DFT results

crystal; space group; system; functional; remark; result; observed
magnesium hafnate; R3c; -; HSE06; without LO-TO splitting; maximum zone-center phonon frequency (no LO-TO splitting) 767 cm-1; -
TlMgB5O10; P21/c; -; r²SCAN; -; magnetic moment per atom 0.00 μB/atom; -
(210)-oriented polar orthorhombic hafnium(IV) oxide surface; Pca21; -; r²SCAN; -; E_surf 1.57 J/m2; -
CsTlTi2O5; Cm; -; HSE06; -; magnetic moment per atom 0.00 μB/atom; -
G-phase Hf6Pd16Si7; -; -; LDA; -; "shear elastic modulus 82 GPa; Young's modulus 219 GPa"; -
(112)-oriented anhydrous magnesium sulfate surface; I41/a; -; r²SCAN; -; E_surf 0.11 J/m2; -
(100)-oriented AgBi2NbTe2O10 surface; P-1; slab: large; the study of adsorption in HSE06+D4 (starting from r2SCAN's structures); -; energy of adsorption of CO from the D4-corrected HSE06 hybrid functional -0.77 eV; -
La3BiO2; I4/mmm; -; r²SCAN; -; enthalpy of formation -2.42 eV atom⁻¹; -
Cd4(SH)S3Cl; P21/m; (001) surface; r2SCAN+rVV10; -; "E_vac − E_VBM (semilocal DFT) 6.18 eV; electron affinity (semilocal DFT) 4.19 eV"; -
Cs2Cd3S4; Ccce; -; a fit to the RPA's screening (on r2SCAN's bands); -; range-separation parameter 1.22 Å⁻¹; -
Mg3Al2Ge3P8; P-4; -; HSE06; -; calculated E_gap 2.06 eV; -
(110)-oriented NiZn3 surface; Pm-3m; nonmagnetic calculation; r²SCAN; -; E_surf 1.34 J/m2; -
TlBi4In6AlS18; Pm; Va_S^0, S-rich; HSE06+D3; -; formation energy 0.89 eV; -
Sn3O2I2; Pnma; -; HSE06; -; calculated E_gap 2.01 eV; -
AuCd4; I4/m; -; r2SCAN+rVV10; -; "mass per unit volume 10.95 g/cm³; cohesive energy E_c 1.90 eV atom⁻¹; Fermi-level density of states 0.387 per eV per atom"; -
VNi5; P2/m; (001) surface; RPBE; on (001), next to Ni; "E_a(CO2(g) dissociative adsorption, RPBE) 1.23 eV; RPBE transition-state energy for CO2 dissociation 1.23 eV; RPBE dissociative adsorption energy of CO2 (adjacent fragments) 0.51 eV"; -
Ba2MgH6; P63mc; -; r2SCAN+rVV10; -; "shear elastic modulus 33 GPa; Young's modulus 77 GPa"; -
Hf2Nb3AlSi2As; Pnma; -; r²SCAN; -; "mass per unit volume 8.65 g/cm³; ΔE vs. competing phases 65 meV atom⁻¹; cohesive energy E_c 6.05 eV atom⁻¹; Fermi-level density of states 0.41 per eV per atom"; -
stannic selenite; Pa-3; As_Se; the study of a defect (r2SCAN+rVV10, against HSE06's band edges, with one trapped carrier's self-interaction removed); -; dopant formation energy at mid-gap 0.86 eV; -
Ca2NiAlO5; Ima2; -; r²SCAN; -; "mass per unit volume 3.96 g/cm³; ΔE vs. competing phases 17 meV atom⁻¹; cohesive energy E_c 5.63 eV atom⁻¹; Fermi-level density of states 0.08 per eV per atom"; -
Zn5S3F4; P-4m2; -; HSE06; -; calculated minimum vertical gap between the valence and conduction bands 3.81 eV; -
Y2O3; R-3c; -; HSE06; -; calculated E_gap 6.10 eV; Y2O3 (Ia-3): band gap 5.5 eV
Ag3CrGe12Te16; R3m; -; r²SCAN; -; "shear elastic modulus 19 GPa; Young's modulus 48 GPa"; -
Rb3LaO3; C2/m; -; HSE06; -; calculated E_gap 2.97 eV; -
KNa3GeNb2TeO12; C2/m; -; r²SCAN; -; bulk modulus K 127 GPa; -
NaSr3GaSb2Te2; P21/c; Va_Te^0, Te-rich; r2SCAN+rVV10; -; formation energy 4.60 eV; -
Ag2GaO3; P63/mcm; -; r²SCAN; -; "maximum local magnetic moment 0.69 μ_B; magnetization 0.00 T; energy of the lowest non-ferromagnetic order relative to the ferromagnetic state -13 meV per magnetic atom"; -
(331)-oriented Ti2RuOs surface; Fm-3m; -; r²SCAN; -; E_surf 3.18 J/m2; -
TaO(AsO4); Cc; -; r2SCAN+D4; -; enthalpy of formation -2.25 eV atom⁻¹; -
(116)-oriented BaSr2AgCdS3F3 surface; P-4m2; -; r²SCAN; -; E_surf 0.61 J/m2; -
apatite-type Ba5V3O12F; -; H_i; derived from HSE06, and from the study of a defect (r2SCAN, against HSE06's band edges); -; defect formation energy of hydrogen in the +1 charge state at the hydrogen donor transition level 1.74 eV; -
Be20PoS19; I-4; -; r²SCAN; -; enthalpy of formation -1.14 eV atom⁻¹; -